crystal, symmetry, method, result
cubic ScAlW₃O₁₂ (scandium aluminum tungsten oxide), "P2₁3, no. 198", r²SCAN, flatness of the equilibrium shape 1; elongation of the equilibrium shape 1
Zn3V2O8, P21/c, r²SCAN+U, flatness of the equilibrium shape 1.04; share of the equilibrium shape on its main form of face 53 %; mean surface energy of the equilibrium shape 0.60 J/m²
rhombohedral Ca₄IrO₆ (calcium iridium oxide), "R-3c, no. 167", r²SCAN, flatness of the equilibrium shape 1; mean surface energy of the equilibrium shape 1.13 J/m²
rhombohedral SnGeTe₂, "R3m, no. 160", r²SCAN+rVV10, flatness of the equilibrium shape 1.14; elongation of the equilibrium shape 1
orthorhombic TlVO₃ (thallium vanadium oxide), "Pnma, no. 62", r²SCAN, flatness of the equilibrium shape 1.44; share of the equilibrium shape on its main form of face 63 %
Na2Si2O5, Pbcn, r²SCAN, flatness of the equilibrium shape 2.54; share of the equilibrium shape on its main form of face 58 %; mean surface energy of the equilibrium shape 0.76 J/m²; formation energy of a 5 nm particle -2.623 eV per atom
monoclinic Cu₂CdGeTe₂S₂, "C2, no. 5", r²SCAN+rVV10, flatness of the equilibrium shape 1.12; share of the equilibrium shape on its main form of face 22 %; mean surface energy of the equilibrium shape 0.52 J/m²
GdBiO3, Ama2, r²SCAN, flatness of the equilibrium shape 1.1
tetragonal BaSr₉Be₄Ti₂N₁₂, "P4/nmm, no. 129", r²SCAN, flatness of the equilibrium shape 1.48; share of the equilibrium shape on its main form of face 41 %; mean surface energy of the equilibrium shape 0.71 J/m²; formation energy of a 5 nm particle -1.032 eV per atom; sphericity of the equilibrium shape 0.82
Sc5Mg2Hf2Ga4B16, R-3m, r²SCAN, flatness of the equilibrium shape 2.96; share of the equilibrium shape on its main form of face 60 %; mean surface energy of the equilibrium shape 1.45 J/m²; formation energy of a 5 nm particle -0.540 eV per atom
trigonal Li₂Ta₇C₆N₂, "P-3m1, no. 164", r²SCAN, flatness of the equilibrium shape 4.65; share of the equilibrium shape on its main form of face 70 %; mean surface energy of the equilibrium shape 0.85 J/m²; formation energy of a 5 nm particle -0.665 eV per atom; sphericity of the equilibrium shape 0.61
beta′-MoO3, P21/c, r²SCAN, flatness of the equilibrium shape 1.01; share of the equilibrium shape on its main form of face 40 %; mean surface energy of the equilibrium shape 0.35 J/m²
rhombohedral La₅Cu₃GaSi₄BrF, "R3m, no. 160", r²SCAN+rVV10, flatness of the equilibrium shape 3.21; share of the equilibrium shape on its main form of face 64 %; mean surface energy of the equilibrium shape 0.68 J/m²; formation energy of a 5 nm particle -1.027 eV per atom